The (0 1 0) surface of TaNb2N3 [No. 38] (7.4 Å thick film) was studied in r2SCAN, where its DOS within ~0.2 eV of EF equals 0.491 states/eV per atom.
A (001)-oriented slab of Au3Ag2 (parent-cubic {110} orientation, thickness of about 7 Å, with replacement of the outermost silver by cadmium) was studied in AM05, where its DOS within ~0.2 eV of EF equals 0.428 states/eV per atom.
Within PBE, the (1 1 0) surface of zinc-blende gallium bismuthide (6.7 Å thick film) is found to have a DOS within ~0.2 eV of EF of 0.160 states/eV per atom.
The (0 0 1) surface of rock-salt zirconium monocarbide (14.1 Å thick film) was studied in PBEsol, where its DOS within ~0.2 eV of EF equals 0.164 states/eV per atom.
The (0 0 1) surface of orthorhombic platinum silicide [No. 62] (12.0 Å thick film) was studied in PBE, where its DOS within ~0.2 eV of EF equals 0.329 states/eV per atom.
Within LDA, the (11-20) surface of CoAl3 [No. 166] (7.0 Å thick film) is found to have a DOS within ~0.2 eV of EF of 0.750 states/eV per atom, an electron spin polarization in an energy window around EF of -35.68 % and a highest spin moment of any atom of 0.988 μB.
The (0 0 1) surface of rutile tungsten dioxide (5.3 Å thick film) was studied in PBEsol, where its DOS within ~0.2 eV of EF equals 0.170 states/eV per atom.
The (0 0 1) surface of cubic Mo4GaS8 (14.5 Å thick film) was studied in PBEsol, where its DOS within ~0.2 eV of EF equals 0.521 states/eV per atom, its electron spin polarization in an energy window around EF equals -5.59 % and its highest spin moment of any atom equals 0.055 μB.
Within LDA, the (10-10) surface of Ti2NbN3 [No. 164] (5.2 Å thick film) is found to have a DOS within ~0.2 eV of EF of 0.630 states/eV per atom.
CoNiB2 [No. 38] was studied in PBE, where its DOS within ~0.2 eV of EF equals 0.512 states/eV per atom and its average electron speed at the Fermi level equals 3.304 10⁵ m/s.
The (1 1 0) surface of TiGeSi [No. 22] (6.4 Å thick film) was studied in PBE, where its DOS within ~0.2 eV of EF equals 0.482 states/eV per atom.
Within PBEsol, B2 nickel monoaluminide is found to have a DOS within ~0.2 eV of EF of 0.422 states/eV per atom and an average electron speed at the Fermi level of 6.964 10⁵ m/s.